Calculated properties

Task: estimate the r²SCAN result for Zr4AlAsN2 in P-6m2, hexagonal.
Answer: electronic DOS in a window of about ±0.2 eV centered on the Fermi energy 0.326 states/eV per atom

Q: What does HSE give for zinc-blende lithium iodide in F-43m, cubic?
A: The D_calc is 3.393 g/cm3, the average distance from each atom to its closest neighbor is 2.771 angstrom, the unit-cell edge length a is 6.399 angstrom and the average nearest-neighbor distance at the 4-coordinate I site is 2.771 angstrom.
Experiment gives LiI (NaCl structure, Fm-3m) a density of 4.061 g/cm³ (298 K, X-ray density, X-ray diffraction).

Task: estimate the GGA-PBEsol result for wurtzite gallium phosphide in P63mc, hexagonal (+0.5% (11-20) biaxial strain).
Answer: energy relative to the unstrained structure 0.473 meV atom⁻¹ and ⟨σ∥⟩ (tension positive) 0.926 GPa

Q: What does GGA-PBEsol give for PbCd3S4 in Cm, monoclinic?
A: The average volume per atom is 25.2 A^3/atom.

Task: estimate the HISS result for WPt2Cu in Cmmm, orthorhombic.
Answer: average volume per atom 14.2 A^3/atom

Q: What does r²SCAN give for MnP-type tungsten phosphide in Pnma, orthorhombic (+4.5% equibiaxial strain in (001), other strain components zero)?
A: The average distance from each atom to its closest neighbor is 2.489 angstrom, the minimum distance from W to its nearest neighbors is 2.489 angstrom and the maximum distance from W to its first-shell neighbors is 2.640 angstrom.

Q: What does r²SCAN give for barium oxide in F-43m, cubic?
A: The static k value is 9.2.
When BaO (rocksalt, Fm-3m) is measured, the static permittivity is 34.

Q: What does PET-OMAD-S (machine-learned potential) give for CdCu4 in I4/m, tetragonal?
A: The average volume per atom is 12.9 A^3/atom.

Q: What does TASK give for YScIn2N4 in P4mm?
A: The effective mass of electrons is 0.38 m_e.

Task: estimate the PET-OMat-S (machine-learned potential) result for Y3As2Bi in P-3m1, trigonal (-0.8% (0001) biaxial strain).
Answer: average volume per atom 26.7 A^3/atom

Q: What does GGA-PBEsol give for K2SnBr4 in C2/m?
A: The transverse acoustic velocity vT in polycrystalline form is 1.414 km/s and the Debye temperature from elastic constants is 144.3 K.

Task: estimate the HISS+SOC result for K3LuBr6 in R3, rhombohedral.
Answer: theoretical band gap 6.15 eV